Formula & Space group & Method & Result \\
\hline
CaRh6Sn6 & Immm & r2SCAN & average Bader charge of Ca 1.36 e; average Bader charge of Rh -0.64 e; average Bader charge of Sn 0.41 e \\
CaLa2In3 & P-3m1 & r2SCAN & average Bader charge of Ca 1.32 e; average Bader charge of La 1.20 e; average Bader charge of In -1.24 e \\
SrHfO$_3$ & Imma, orthorhombic & r2SCAN & average Bader charge of Sr 1.62 e; average Bader charge of Hf 2.68 e; average Bader charge of O -1.44 e \\
HfMn2SiC & Cmcm & r2SCAN & average Bader charge of Hf 1.95 e; average Bader charge of Mn 0.26 e; average Bader charge of Si -0.72 e; average Bader charge of C -1.75 e \\
RbFeTeO$_6$ & P312, trigonal & r²SCAN+U & average Bader charge of Rb 0.92 e; average Bader charge of Fe 2.00 e; average Bader charge of Te 3.39 e; average Bader charge of O -1.05 e \\
NaBiO$_2$ & C2/c, monoclinic & r2SCAN & average Bader charge of Na 0.88 e; average Bader charge of Bi 1.75 e; average Bader charge of O -1.31 e \\
C$_{22}$H$_{12}$Br$_4$FeO$_2$S$_{16}$ & P1, triclinic & r²SCAN+rVV10 & average Bader charge of Fe 1.34 e; average Bader charge of H 0.11 e; average Bader charge of C -0.13 e; average Bader charge of O -1.18 e; average Bader charge of S 0.30 e; average Bader charge of Br -0.55 e \\
YNiSn$_2$ & Pnma, orthorhombic & r2SCAN & average Bader charge of Y 1.63 e; average Bader charge of Ni -0.75 e; average Bader charge of Sn -0.44 e \\
La$_4$MgZn$_2$Al & R$\bar{3}$m, rhombohedral & r2SCAN & average Bader charge of La 0.99 e; average Bader charge of Mg -0.18 e; average Bader charge of Zn -1.18 e; average Bader charge of Al -1.41 e \\
Li$_3$PdPu$_2$Se$_6$ & C2/m, monoclinic & r2SCAN & average Bader charge of Li 0.90 e; average Bader charge of Pd 0.36 e; average Bader charge of Pu 1.72 e; average Bader charge of Se -1.08 e \\
Y$_3$PdZn$_3$Si$_2$ & P$\bar{6}$2m, hexagonal & r2SCAN & average Bader charge of Y 1.63 e; average Bader charge of Pd -1.34 e; average Bader charge of Zn -0.13 e; average Bader charge of Si -1.58 e \\
K2CeW3O12 & R-3m & r2SCAN & average Bader charge of K 0.91 e; average Bader charge of Ce 2.45 e; average Bader charge of W 3.19 e; average Bader charge of O -1.16 e \\
Rb$_2$Sr(SeO$_4$)$_2$ & R$\bar{3}$m, rhombohedral & r2SCAN & average Bader charge of Rb 0.89 e; average Bader charge of Sr 1.72 e; average Bader charge of Se 2.95 e; average Bader charge of O -1.18 e \\
ZnInF$_5$ & C2/c, monoclinic & r2SCAN & average Bader charge of Zn 1.56 e; average Bader charge of In 2.23 e; average Bader charge of F -0.76 e \\
Ni$_{15}$Ge$_4$Si & P4/mmm, tetragonal & r2SCAN & average Bader charge of Ni -0.09 e; average Bader charge of Ge 0.23 e; average Bader charge of Si 0.46 e \\
MgPtZn$_2$ & Pnma, orthorhombic & r2SCAN & average Bader charge of Mg 1.58 e; average Bader charge of Pt -1.92 e; average Bader charge of Zn 0.17 e \\
Bi$_6$SnSe$_{10}$ & R$\bar{3}$m, rhombohedral & r²SCAN+rVV10 & average Bader charge of Bi 1.10 e; average Bader charge of Sn 0.96 e; average Bader charge of Se -0.75 e \\
Ba$_5$Pt$_2$Zn$_5$ & C2/m, monoclinic & r2SCAN & average Bader charge of Ba 1.15 e; average Bader charge of Pt -1.43 e; average Bader charge of Zn -0.57 e \\
Ba2Pd4AgIn3 & P-4m2 & r2SCAN & average Bader charge of Ba 1.30 e; average Bader charge of Pd -0.80 e; average Bader charge of Ag -0.22 e; average Bader charge of In 0.27 e \\
AcCoN$_3$ & C2/m, monoclinic & r2SCAN & average Bader charge of Co 0.50 e; average Bader charge of Ac 2.06 e; average Bader charge of N -0.85 e \\
Nb$_6$RuPd & Pm$\bar{3}$, cubic & r2SCAN & average Bader charge of Nb 0.57 e; average Bader charge of Ru -1.79 e; average Bader charge of Pd -1.64 e \\
VFeIrZn & F$\bar{4}$3m, cubic & r2SCAN & average Bader charge of V 1.14 e; average Bader charge of Fe 0.13 e; average Bader charge of Ir -1.50 e; average Bader charge of Zn 0.23 e \\
NiGaSi & P4/nmm, tetragonal & r2SCAN & average Bader charge of Ni -0.90 e; average Bader charge of Ga 0.34 e; average Bader charge of Si 0.56 e \\
HfTiC & P3m1, trigonal & r2SCAN & average Bader charge of Hf 0.94 e; average Bader charge of Ti 1.24 e; average Bader charge of C -2.18 e \\